Computed values

## Hf₂S₃Te, Sb_Te in a sheet, 1/6 substitution
r²SCAN+SOC results
remark: doubtful: it includes the strain energy of another functional's geometry
substitutional energy: 1.68 eV

## Pd8TaIn7 [Fd-3m], far pair
PET-MAD-S 1.6 (machine-learned potential) results
energy of the pair relative to the two isolated defects: 0.684 eV

## Sr2OTe [Cmcm]
PBEsol results
ΔHf: -2.20 eV per atom

## In4Ga2PAs5 [C2], Sn substituting for In (next to 3 As and 1 P), 1 in 12
r2SCAN results
lattice parameter a: 5.936 Å
unit cell dimension b: 17.89 Å
lattice constant c: 5.936 Å
average bond length at the dopant site (4 nearest neighbors): 2.622 Å
volume change per atom: 0.968 %

## Mg₂SSe [Pmmn, orthorhombic]
HSE06@PBE results
calculated electronic band gap: 2.90 eV

## K₂RuOsO₂Cl₈ [P1̄, triclinic]
rev-vdW-DF2 results
remark: doubtful: it relaxed to a cell whose proportions differ from the given one's by over 8%
electronic density of states near the Fermi level (within about 0.4 eV): 0.554 states/eV per atom
spin polarisation of the electronic states near the Fermi level: -30.02 %
maximum site-projected spin moment: 1.007 Bohr magnetons
KOsOCl₄–KRuOCl₄ mixing energy (C2/m endmembers as reference): -10.78 meV per atom

## ScZnIn(112̄0) surface [P6₃mc, hexagonal], slab thickness = 8.9 Å
HSE06 results
calculated electronic band gap: 0.00 eV

## Pt₃Ni₂Al [Cmmm, orthorhombic]
PBEsol results
polycrystalline longitudinal sound velocity: 4.824 km/s
shear sound speed (polycrystalline): 2.426 km/s
Debye characteristic temperature from elastic data: 342.6 K

## Sr2CoTcO6 [I4/m], (100) surface, 10.9 Å film
N12 results
remark: not the ground state
electronic density of states near the Fermi level (within about 0.2 eV): 0.402 states/eV per atom
spin polarisation of the electronic states near the Fermi level: -96.54 %
maximum site-projected spin moment: 2.360 Bohr magnetons

## Sm₃YRh₄ [Im3̄m, cubic]
r2SCAN results
magnetization M: 2.02 μB/atom

## Ga₆NPAs₄ [Cm, monoclinic], neutral Va_Ga (site 4 of 6), 36-atom supercell
r2SCAN results
displacement d_max of the most displaced host atom: 0.887 Å

## CsRbIn2O2 [Cm]
HSE06 results
calculated minimum direct band gap: 1.934 eV

## NaNiO2 [P21/c], (010) surface, 6.0 Å film
r²SCAN+rVV10 results
magnetization M: 0.25 μB/atom

## Fe₂Co₂Al(0001) surface [R3̄m, rhombohedral], slab thickness = 12.3 Å
TM results
magnetization M: 1.63 μB/atom

## Cd3B2O6 [P-1]
optPBE-vdW results
calculated maximum gap around the Fermi energy: 1.763 eV
calculated E_LUMO − E_HOMO: 1.763 eV

## Co₃PdNi₂ [P6̄m2, hexagonal], neutral Va_Co (next to 6 Co, 3 Ni and 3 Pd), 54-atom supercell
r²SCAN+rVV10 results
electronic density of states near the Fermi level (within about 0.4 eV): 0.979 states/eV per atom
spin polarisation of the electronic states near the Fermi level: -69.74 %
maximum site-projected spin moment: 2.089 Bohr magnetons

## TaMoS₃Te [P2/m, monoclinic]
r²SCAN+D3(BJ) results
lattice parameter a: 5.794 Å
unit cell dimension b: 3.217 Å
lattice constant c: 13.07 Å

## FeCo2Al8 [Immm]
r2SCAN results
remark: not the ground state; doubtful: it includes the strain energy of another functional's geometry
ΔHf: -0.30 eV per atom

## V₂MoPd(110) surface [P4/mmm, tetragonal], slab thickness = 10.8 Å
vdW-DF3-opt2 results
remark: doubtful: it includes the strain energy of another functional's geometry
γ_surf: 2.43 J/m^2

## ScMnPt2 [I4/mmm], (100) surface, 4.1 Å film
r2SCAN results
electronic density of states near the Fermi level (within about 0.2 eV): 0.468 states/eV per atom
spin polarisation of the electronic states near the Fermi level: -16.14 %
maximum site-projected spin moment: 4.455 Bohr magnetons

## MoGeSi [P4/nmm, tetragonal]
HSE06 results
electronic density of states near the Fermi level (within about 0.2 eV): 0.091 states/eV per atom

## WMoS₂Te₂, As_S (next to 1 Mo and 2 W) in a sheet, 1/12 substitution
r2SCAN results
remark: doubtful
E_vac − E_CBM: 4.33 eV

## CdInSbS(112̄0) surface [R3m, rhombohedral], slab thickness = 4.4 Å
LDA results
calculated minimum direct band gap: 1.805 eV

## PoGa₂Se₄ [I4/m, tetragonal]
N12-SX results
calculated electronic band gap: 2.21 eV